{"formula": "Ga2Mn2Sc2C", "sg": "C2/m, monoclinic", "xc": "HSE", "remark": "doubtful: it includes the strain energy of another functional's geometry", "formation energy [eV/atom]": 0.03}
{"formula": "Ir6Hf2B", "sg": "Fm-3m, cubic", "xc": "LDA", "remark": "doubtful: it includes the strain energy of another functional's geometry", "formation energy [eV/atom]": -0.91}